{"formula": "TlHgAsS₃", "sg": "Cmce", "xc": "HSE06 + SOC", "intrinsic Seebeck coefficient at 900 K [μV K⁻¹]": -576}
{"formula": "film of a-Nb₂Si₂O₉ on 4H-SiC", "xc": "r2SCAN with hybrid band edges", "remark": "a learned potential made the glass; this method missed its lab check", "valence band step from Nb₂Si₂O₉ to 4H-SiC [eV]": 2.524}
{"formula": "SrCo2AsP", "sg": "I4mm", "xc": "r2SCAN + SOC", "μ_orb of Co (spins ∥ c) [Bohr magnetons]": 0.013}
{"formula": "1L-MoSeTe/1L-BiClTe", "xc": "HSE06 with a spin-orbit shift", "theoretical band gap Eg of BiClTe [eV]": 1.337, "theoretical band gap Eg of MoSeTe [eV]": 1.592}
{"formula": "Ti3Fe2Al3", "sg": "P-62m", "xc": "DFT (r2SCAN)", "mean spins by Hirshfeld partitioning (Fe) [μB]": 1.75}
{"formula": "ZrSn2Se4", "sg": "Pbam", "xc": "r2SCAN+rVV10 shifted to the HSE06 gap", "direct optical absorption coefficient α at λ = 589 nm [per μm]": 14}
{"formula": "rhombohedral GeTe (112̄0)/CaMg₂As₂ (101̄1) interface", "xc": "r2SCAN+rVV10 with HSE06 band edges", "remark": "this method missed its lab check", "valence band step from CaMg₂As₂ to GeTe [eV]": -0.02}
{"formula": "Zr₂Co₂Zn", "sg": "Immm", "xc": "r2SCAN + SOC", "μ_orb of Zr (spins ∥ c) [Bohr magnetons]": -0.003, "μ_orb of Co (spins ∥ c) [Bohr magnetons]": 0.051}
{"formula": "Ba₂(BO₃)Br", "sg": "P3̄m1", "case": "Br-on-O antisite", "xc": "r2SCAN with HSE06 band edges", "classical hole capture barrier (q = 0) [eV]": 0.15, "PL peak position for radiative hole capture by the 0 charge state [eV]": 1.06, "photoluminescence linewidth at 300 K for recombination of a valence-band hole with the defect in charge state 0 [eV]": 0.98}
{"formula": "FeVSe₃", "sg": "P2₁", "xc": "r2SCAN+rVV10", "electric field gradient Vzz at Fe [×10²¹ V/m²]": 4.15, "ηQ(Fe)": 0.35, "electric field gradient Vzz at V [×10²¹ V/m²]": -5.45, "ηQ(V)": 0.78, "absolute value of the nuclear quadrupole coupling constant of vanadium [MHz]": 6.85, "highest NQR transition frequency for V [MHz]": 1.37}
{"formula": "Bi₅Os₂O₁₂", "sg": "C2/m", "case": "189Os Mössbauer spectroscopy", "xc": "DFT (r2SCAN)", "Mössbauer quadrupole coupling of osmium [mm/s]": 21.27, "electric field gradient Vzz at Os [×10²¹ V/m²]": 29.9, "ηQ(Os)": 0.92}
{"formula": "CuHgSI", "sg": "Pna2₁", "xc": "r2SCAN+rVV10", "electric field gradient Vzz at Hg [×10²¹ V/m²]": -56.0, "ηQ(Hg)": 0.17}
{"formula": "Zr₃O₃N₂", "sg": "Cmcm", "case": "N-site C, in the growth limit that most favours this defect", "xc": "r2SCAN with HSE06 band edges", "remark": "further charges may be stable", "formation energy at the VBM for charge state +2 [eV]": 0.21}
{"formula": "VRuRhIr", "sg": "Pmmm", "xc": "DFT (r2SCAN)", "absolute value of the nuclear quadrupole coupling constant of iridium [MHz]": 65.4, "highest NQR transition frequency for Ir [MHz]": 32.8}
{"formula": "Y₄Hf₃O₁₂", "sg": "P1̄", "case": "Hf-site Nb, 2i site at (0.49, 0.99, 0.75)", "xc": "r2SCAN with HSE06 band edges", "photoluminescence linewidth at 300 K for recombination of a valence-band hole with the defect in charge state 0 [eV]": 0.69}
{"formula": "β-Ga₂O₃", "sg": "C2/m", "case": "defect pair of a missing O atom and Ga-site Zr", "xc": "hybrid DFT (HSE06)", "remark": "Zr_Ga–v_O(+3) is lower with its parts further apart; Zr_Ga–v_O(+2) is lower with its parts further apart", "metastable trap level Et − Ev (+2/+3) [eV]": 3.12, "metastable trap depth Ec − Et (+2/+3) [eV]": 1.08}
{"formula": "Cr₂MnIrN", "sg": "Pmm2", "case": "193Ir Mössbauer spectroscopy", "xc": "DFT (r2SCAN)", "ΔEQ(Ir) [mm/s]": 0.65, "electric field gradient Vzz at Ir [×10²¹ V/m²]": 4.10, "ηQ(Ir)": 0.44}
{"formula": "Ba₄LaRu₃O₁₂", "sg": "C2/m", "xc": "DFT (r2SCAN)", "Curie–Weiss temperature [K]": -327}
{"formula": "WMo2Te6", "sg": "P3m1", "xc": "r2SCAN + SOC", "remark": "The undoped crystal's own electrons and holes change the coefficient by 10 μV/K or more up to 10¹⁸ per cm³ at 600 K and up to 10¹⁹ at 900 K, and the second set's often at heavier doping and lower temperature too. Those values hang on the gap, and on giving electrons and holes the same relaxation time. r2SCAN usually makes a gap too narrow. HSE06 gives these bands a gap of 0.87 eV", "thermoelectric power of the undoped crystal at 300 K with density-of-states scattering [μV K⁻¹]": 952}
{"formula": "Ga₂Te₃", "sg": "Cc", "xc": "r2SCAN+rVV10", "RMS atomic displacement (Ga, a axis, 298 K) [Å]": 0.117, "square root of the b-axis mean-square displacement of Ga at 298 K [Å]": 0.119, "root-mean-square displacement of gallium along the c axis at 298 K [Å]": 0.115, "RMS atomic displacement (Te, a axis, 298 K) [Å]": 0.114, "square root of the b-axis mean-square displacement of Te at 298 K [Å]": 0.116, "root-mean-square displacement of tellurium along the c axis at 298 K [Å]": 0.121}
{"formula": "HfAuZn₂", "sg": "Cmcm", "xc": "DFT (r2SCAN)", "absolute value of the nuclear quadrupole coupling constant of gold [MHz]": 331, "highest NQR transition frequency for Au [MHz]": 167}
{"formula": "V₂Co₃Pt₄", "sg": "C2/m", "xc": "DFT (r2SCAN)", "electric field gradient Vzz at V [×10²¹ V/m²]": 1.74, "ηQ(V)": 0.10, "absolute value of the nuclear quadrupole coupling constant of vanadium [MHz]": 2.19, "highest NQR transition frequency for V [MHz]": 0.468}
{"formula": "orthorhombic CrB", "xc": "r2SCAN + SOC", "orbital moment μL of Cr for spins parallel to [0 0.40 1] [Bohr magnetons]": -0.002, "orbital moment μL of Cr for spins parallel to [0 −0.34 1] [Bohr magnetons]": -0.002}
{"formula": "ZnO", "sg": "P3m1", "case": "holes in the valence band", "xc": "HSE06 + SOC", "900 K Seebeck coefficient when doped to 1e+21 carriers per cubic centimeter [μV K⁻¹]": 215}